First-principles data

MoF6 adsorbed on clean (10-10) facet of Ru (0.92 nm² supercell) was studied in r2SCAN+rVV10 (remark: r2SCAN+rVV10's magnetism here may be an artefact), where its shortest distance from the molecule's Mo to the surface's Ru equals 2.69 Å, its shortest distance from the molecule's F to the surface's Ru equals 2.04 Å, its elongation of the molecule's most stretched Mo-F bond on adsorption equals 16 % and its net Bader charge of the adsorbed molecule equals -1.39 e.